Simulation summary

Task: estimate the r2SCAN meta-GGA result for Bi₂YNa₂Cs (space group P2/c).
Answer: computed band gap 1.42 eV

Q: What does r2SCAN meta-GGA give for NbRh₂NaO₆ (space group Pnma)?
A: The density is 6.10 g/cm³, the energy above competing phases is 31 meV/atom and the cohesive energy is 5.33 eV/atom.

Task: estimate the GGA-PBEsol result for a (010)-oriented surface of Pd₂Co₃V (space group C2/m).
Answer: work function 4.69 eV

Task: estimate the r²SCAN+U result for Ni₃P₂O₈ (space group P2₁/c).
Answer: bulk modulus 91 GPa

Task: estimate the r²SCAN+rVV10 result for SnAl₂O₅ (space group Pnna).
Answer: volume 9.8 Å³ per atom

Q: What does r2SCAN meta-GGA give for VTaS₆ (space group P1̄)?
A: The volume is 19.0 Å³ per atom.

Q: What does r2SCAN meta-GGA give for Ir₃TiRb₂O₁₂ (space group R3̄m)?
A: The gain of the lowest order found, collinear or not, over the try's own is 0.0 meV per magnetic atom, the gain of a non-collinear order with the crystal held is 0.0 meV per magnetic atom, the gain of a non-collinear order over the lowest collinear one is 0.0 meV per magnetic atom, the gain of a non-coplanar order over the lowest flat or collinear one is 0.0 meV per magnetic atom, the lead of the lowest order, collinear or not, over parallel spins is 10 meV per magnetic atom and the magnetisation with spins free to turn is 0.00 T.

Task: estimate the r2SCAN meta-GGA result for La₂Sr₃Sb₄ (space group P2₁/c).
Answer: energy of formation -1.37 eV per atom

Task: estimate the r2SCAN meta-GGA result for CrScFeYN₄ (space group Cmc2₁).
Answer: energy of formation -1.18 eV per atom

Q: What does r2SCAN meta-GGA give for ZnSiN2 (space group I-42d)?
A: The volume is 10.2 Å³ per atom.

Q: What does r²SCAN+rVV10 give for NiMg₃Sb (space group P2)?
A: The density is 3.83 g/cm³, the energy above competing phases is 90 meV/atom, the cohesive energy is 2.84 eV/atom and the states at Fermi level is 0.27 per eV per atom.

Q: What does r2SCAN meta-GGA give for ScW2Ge (space group P-1)?
A: The density is 11.63 g/cm³, the energy above competing phases is 64 meV/atom, the cohesive energy is 6.34 eV/atom and the states at Fermi level is 0.43 per eV per atom.

Task: estimate the GGA-PBEsol result for CoCrLaSi₂ (space group P4/nmm).
Answer: energy of formation -0.59 eV per atom

Task: estimate the r2SCAN meta-GGA result for a (110)-oriented surface of SiF₄ (space group I4̄3m).
Answer: surface energy 0.05 J/m²

Task: estimate the r2SCAN meta-GGA result for Al₄Pt₇Y (space group I4/mmm).
Answer: shear modulus 47 GPa and Young's modulus 130 GPa

Task: estimate the the RPA on formation and cohesion (on r²SCAN's orbitals) result for HgGeSb2 (space group I-42d).
Answer: formation energy by the RPA 0.12 eV per atom and cohesive energy by the RPA 2.32 eV per atom

Q: What does r2SCAN meta-GGA give for Cu₁₇Pt₆Pd₉ (space group Fm3̄m)?
A: The net moment is 0.00 μB per atom.

Q: What does r²SCAN+rVV10 give for Si₂O₃NH (space group I2₁2₁2₁)?
A: The volume is 14.5 Å³ per atom.

Task: estimate the r2SCAN meta-GGA result for LaAl (space group Cmcm).
Answer: density 4.60 g/cm³, cohesive energy 4.17 eV/atom and states at Fermi level 0.77 per eV per atom

Task: estimate the r²SCAN+U+rVV10 result for IrNiCl₅ (space group Immm).
Answer: net moment 0.05 μB per atom

Task: estimate the r2SCAN meta-GGA result for LiMnCoSb (space group F-43m).
Answer: energy of formation -0.20 eV per atom

Task: estimate the r2SCAN meta-GGA result for GaHf3N5 (space group C2/m).
Answer: volume 12.4 Å³ per atom

Task: estimate the r²SCAN, Reuss's bound at 300 K result for Cd₃Cu₇Ni₅Sc₃ (space group P3m1).
Answer: Reuss bulk modulus at 300 K by r2SCAN 129.6 GPa

Q: What does r²SCAN+U+V give for AgCrF7 (space group C2/m) (element: Ag)?
A: The mean U by linear response in r2SCAN is 5.21 eV and the mean V to the ligands by linear response in r2SCAN is 1.01 eV.

Task: estimate the r2SCAN meta-GGA result for IrMn₃ (space group Cmcm).
Answer: energy of formation -0.35 eV per atom

Q: What does r²SCAN+rVV10 give for FeZn₂LiTe₄ (space group I4̄2m)?
A: The energy of formation is -0.45 eV per atom.

Task: estimate the r²SCAN+U+rVV10 result for Ti₅Pb₉O₂₈ (space group P1̄).
Answer: energy above competing phases 25 meV/atom

Q: What does r2SCAN meta-GGA give for SrP2Se6 (space group P1)?
A: The volume is 30.6 Å³ per atom.

Task: estimate the GGA-PBEsol result for ZnNi₅Co₆ (space group P4/mmm).
Answer: volume 10.6 Å³ per atom

Task: estimate the r2SCAN meta-GGA result for W₅Nb₃Mg₂ (space group P4/nmm).
Answer: states at Fermi level 0.44 per eV per atom

Task: estimate the PBEsol+DMFT at 600 K with a fixed double counting, paramagnetic result for CuPd₃Ni₂ (space group P3̄m1) (double counting: fixed, bands: pbesol, kelvin: 600).
Answer: paramagnet's gap by DMFT 0.0 eV, mass enhancement by DMFT 2.32, electronic heat capacity coefficient γ by DMFT, per formula unit 80.8 mJ/(mol K²), paramagnet's largest lasting local moment along one axis by DMFT 0.65 μB and largest instantaneous local moment along one axis by DMFT 1.06 μB

Q: What does r2SCAN meta-GGA give for MgBO₂F (space group Pbca)?
A: The density is 3.34 g/cm³, the energy above competing phases is 36 meV/atom and the cohesive energy is 5.93 eV/atom.